First-principles data

Compound, Space group, Theory, Calculated bandgap energy [eV], measured
Bi₂GeO₅, "Pnma, orthorhombic", HSE06 hybrid DFT, 3.1, "Bi2GeO5 (orthorhombic, Cmc21): optical gap 3.35 eV (powder, nanostructure, from absorption edge near 370 nm, nanosheet microflowers, UV-vis diffuse reflectance)"
Al₂Te₅, "C2/m, monoclinic", HSE06 hybrid DFT, 1.4, -